formula & system & functional & remark & result \\
\hline
SiO$_{2}$(101) (α-cristobalite, 4.9 single silanols/nm²) & band of the O-H stretch of OH bonded to Si and Sn (one mode per cell) at the reacting site before the step Sn-O-H* + HfCl4 → Sn-O-HfCl3* + HCl (earlier: SnCl4 binds at O-H and loses Cl as HCl, then H2O replaces the grafted group's Cl with OH, releasing HCl (three times)), 1.6 nm² cell & rev-vdW-DF2 & not checked against measurements & infrared intensity (per cell, field normal to the surface) 9.3 km/mol \\
hydroxylated monoclinic HfO$_{2}$(-111) with terminal and bridging OH densities of 2.3 and 2.3 nm⁻² respectively & band of the wag of CH2 bonded to two C (one mode per cell) at the reacting site after the step O-H* + Si(nPr)Cl3 → O-Si(nPr)Cl2* + HCl, 1.3 nm² cell & rev-vdW-DF2 & not checked against measurements; the product may have lower forms & infrared intensity (per cell, field normal to the surface) 1.6 km/mol \\
clean Si(001)-2×1 & band of the rock of NH2 bonded to Ge (one mode per cell) at the reacting site after the step NH3(g) → NH2* + H* (at neighbouring atoms of two dimers in one row (bare Ge and bare Ge)), 2.4 nm² cell & PBEsol & not checked against measurements; the product may have lower forms & infrared intensity (per cell, field normal to the surface) 0.8 km/mol \\
bare W(110) & band of the W-O stretch of O bonded to Mo and three W (mixed with the Mo-O stretch of O bonded to Mo and three W; the 2nd highest in wavenumber of 3 such; 2 modes per cell) at the reacting site after the step MoO2Cl* → MoO2* + Cl* (earlier: MoO2Cl2 dissociates at its bond to Cl), 1.1 nm² cell & r²SCAN+rVV10 & not checked against measurements; other bonds also changed, which the equation doesn't show; the product may have lower forms & infrared intensity (per cell, field normal to the surface) 0.4 km/mol \\
a-InGaZnO$_{4}$ (6.9 OH/nm²) & band of the O-H stretch of OH bonded to two Zn (one mode per cell) at the reacting site before the step O-H* + WF6 → O-WF5* + HF, 1.2 nm² cell & rev-vdW-DF2 & not checked against measurements; one small patch, and a learned potential made the glass & infrared intensity (per cell, field normal to the surface) 18 km/mol \\
β-Si3N4(0001) with 6.0 NH2 and 6.0 NH per nm² & band of the symmetric N-H stretch of NH2 bonded to Hf (the lower in wavenumber of 2 such; one mode per cell) at the reacting site after the step N-H* + N-Hf(NH2)3* → (N)2Hf(NH2)2* + NH3 (earlier: HfCl4 binds at N-H and loses Cl as HCl, then NH3 replaces the grafted group's Cl with NH2, releasing HCl (three times)), 1.5 nm² cell & PBEsol & not checked against measurements; the product may have lower forms; rough, from few k-points & infrared intensity (per cell, summed over both in-plane directions) 5.7 km/mol \\
bare Mo(110) & band of the C-C stretch of C bonded to two C and two Mo (mixed with the bend of CH bonded to two C and two Mo; C-C stretch of CH bonded to two C and Mo; one mode per cell) at the reacting site after the step C5H5* → C5H4* + H* (earlier: Cp is adsorbed alone), 1.1 nm² cell & rev-vdW-DF2 & not checked against measurements; the product may have lower forms & infrared intensity (per cell, field normal to the surface) 0.0 km/mol \\
pristine Ir(111) & band of the antisymmetric C-H stretch of CH3 bonded to N (mixed with the C-H stretch of CH3 bonded to N; the 2nd highest in wavenumber of 3 such; 9 modes per cell) at the reacting site after the step Ti(NMe2)4 → Ti(NMe2)3* + NMe2*, 1.0 nm² cell & r²SCAN+rVV10 & not checked against measurements; the product may have lower forms & infrared intensity (per cell, field normal to the surface) 36 km/mol \\
bare Ru(0001) & band of the rock of NH2 bonded to two Ru (2 modes per cell) at the reacting site after the step N2H4 → NH2* + NH2* (N2H4 dissociates at its N-N bond), 1.0 nm² cell & rev-vdW-DF2 & not checked against measurements; the product may have lower forms & infrared intensity (per cell, field normal to the surface) 0.0 km/mol \\
bare (010)-oriented β-Ga$_{2}$O$_{3}$ surface & band of the antisymmetric C-H stretch of CH3 bonded to N (the higher in wavenumber of 2 such; 2 modes per cell) at the reacting site after the step SiMe3(NMe2) → SiMe3* + NMe2*, 1.4 nm² cell & r²SCAN+rVV10 & not checked against measurements; the product may have lower forms & infrared intensity (per cell, field normal to the surface) 4.9 km/mol \\
hydroxylated alpha-Al$_{2}$O$_{3}$ (0001) carrying 15.3 × 10¹⁴ bridging OH/cm² & band of the umbrella of CH3 bonded to Si (2 modes per cell) at the reacting site after the step O-H* + O-SiMe2(NMe2)* → (O)2SiMe2* + HNMe2 (earlier: SiMe2(NMe2)2 binds at O-H and loses NMe2 as HNMe2), 1.4 nm² cell & PBEsol & not checked against measurements; the product may have lower forms; rough, from few k-points & infrared intensity (per cell, summed over both in-plane directions) 43 km/mol \\
bare Al(111) & band of the symmetric C-H stretch of CH3 bonded to N (2 modes per cell) at the reacting site after the step SiMe3* → SiMe2* + Me* (earlier: SiMe3(NMe2) dissociates at its bond to NMe2), 1.1 nm² cell & PBEsol & not checked against measurements; the product may have lower forms & infrared intensity (per cell, field normal to the surface) 9.4 km/mol \\
fully OH-covered Si-face 4H-SiC(0001) surface (one OH on each surface Si) & band of the torsion of OH bonded to Si (mixed with the motion of the slab's own bonds; 2 modes per cell) at the reacting site before the step O-H* + MoO2Cl2 → O-MoO2Cl* + HCl, 1.0 nm² cell & PBEsol & not checked against measurements; an idealized termination; less sure, as it couples to atoms that were held; rough, from few k-points & infrared intensity (per cell, summed over both in-plane directions) 130 km/mol \\
Si$_{0.25}$Ge$_{0.75}$(001)-2×1 (clean) & band of the Si-Si stretch of SiH2 bonded to C and Si (mixed with the motion of the slab's own bonds; one mode per cell) at the reacting site after the step SiH3CH3(g) → SiH2CH3* + H* (at the two atoms of one dimer (bare Si and bare Si)), 2.5 nm² cell & PBEsol & not checked against measurements; the product may have lower forms & infrared intensity (per cell, field normal to the surface) 0.6 km/mol \\
hydroxylated bixbyite Y2O3(111), with 3.1 bridging OH per nm² & band of the rock of CH3 bonded to Si (the 3rd highest in wavenumber of 3 such; one mode per cell) at the reacting site after the step O-H* + SiMe3(NMe2) → O-SiMe3* + HNMe2, 1.9 nm² cell & r²SCAN+rVV10 & not checked against measurements; the product may have lower forms & infrared intensity (per cell, field normal to the surface) 0.0 km/mol \\
hydroxylated hexagonal La$_{2}$O$_{3}$(0001) with 10.0 × 10¹⁴ OH per cm² & band of the O-H stretch of weakly hydrogen-bonded OH bonded to three La (the higher in wavenumber of 2 such; one mode per cell) at the reacting site after the step O-HfCl3* + H2O → O-HfCl2(OH)* + HCl (earlier: HfCl4 binds at O-H and loses Cl as HCl), 1.2 nm² cell & r²SCAN+rVV10 & not checked against measurements; one of several forms of this termination; the product may have lower forms & infrared intensity (per cell, field normal to the surface) 14 km/mol \\
(111) surface of MgO, hydroxylated with 13.1 bridging OH per nm² & band of the O-H stretch of weakly hydrogen-bonded OH bonded to three Mg (2 modes per cell) at the reacting site after the step O-H* + Hf(NMe2)4 → O-Hf(NMe2)3* + HNMe2, 0.9 nm² cell & PBEsol & not checked against measurements; the product may have lower forms; rough, from few k-points & infrared intensity (per cell, summed over both in-plane directions) 88 km/mol \\
Ge(100)-(2×1) with coadsorbed SH and H (one pair per dimer, all SH along one edge of the dimer row) & band of the S-H stretch of weakly hydrogen-bonded SH bonded to Ge (the lower in wavenumber of 2 such; one mode per cell) at the reacting site after the step S-H* + Hf(NMe2)4 → S-Hf(NMe2)3* + HNMe2, 1.3 nm² cell & PBEsol & not checked against measurements; the product may have lower forms; rough, from few k-points & infrared intensity (per cell, summed over both in-plane directions) 1300 km/mol \\